First-principles data

At the LDA level, ordered Cd0.2Zn0.8S0.6Se0.4 in Cm, #8 shows a length of lattice vector a of 6.725 Å, a length of lattice vector b of 3.884 Å and a c-axis lattice parameter of 16.16 Å. According to GGA-PBE, the (001) face of NaSb in P2_1/c, #14 (5.6 Å thick film) has an electron affinity of 2.46 eV. According to GGA-PBEsol, Zr2CoNiIn in Cmmm, #65 has a length of lattice vector a of 10.07 Å, a length of lattice vector b of 10.16 Å, a c-axis lattice parameter of 3.239 Å, a crystal density of 8.315 g/cm^3, an average nearest-neighbour interatomic distance of 2.626 Å and a mean interatomic distance between nickel and its 9 nearest neighbouring atoms of 2.704 Å. At the HSE06@PBE level, ordered Mg0.25Cd0.25Zn0.5O in Cm, #8 shows a calculated bandgap of 2.46 eV. Experiment gives Mg0.5Zn0.5O (alloy) a band gap of 4.5 eV (film). At the GGA-PBEsol level, a v_{Zn}⁰ center in ordered Mg0.5Zn0.5O in P3m1, #156 (calculated in a cell of 36 atoms) shows a calculated widest band gap in the vicinity of the Fermi level of 1.959 eV and a calculated highest occupied to lowest unoccupied eigenvalue gap of 0.000 eV. At the GGA-PBE level, the (110) face of ZrSnS4 in Imma, #74 (5.1 Å thick film) (remark: doubtful: it includes the strain energy of another functional's geometry) shows a surface energy of 0.30 J m⁻². According to GGA-PBEsol, Ca3AsCl3 in Pm-3m, #221 has a calculated widest band gap in the vicinity of the Fermi level of 1.664 eV and a calculated highest occupied to lowest unoccupied eigenvalue gap of 1.664 eV. According to PET-OMat-S+D3(BJ) (machine-learned potential), a two-dimensional structure of Sb2Se3 in Pnma, #62 (1-layer) has an energy of cleavage of 0.53 J m⁻².